First-principles data

compound & space group & functional & electron density of states mass [m_e] & effective density of conduction states at 300 K [per cm³] & distance to the next conduction band [eV] & hole mass [m_e] & hole density of states mass [m_e] & effective density of valence states at 300 K [per cm³] \\
\hline
Ga4Sb2O9 & Pbam & r2SCAN meta-GGA & 0.73 & 1.6e+19 & 0.81 & 3.1 & 6.1 & 3.7e+20 \\
C13H14FIN2 & No. 2 & r2SCAN+rVV10 & 8.9 & 6.7e+20 & 0.06 & 28 & 13 & 1.2e+21 \\